Computed values

r2SCAN gives Y2Fe5B4 (Fmmm) an incompressibility of 161 GPa.
r2SCAN gives Ba3Cu4Si2 (C2/m) an incompressibility of 45 GPa.
r2SCAN predicts that B2 DyCd has an incompressibility of 63 GPa.
r2SCAN predicts that Sr4Ni3C5 (C2/m) has an incompressibility of 74 GPa.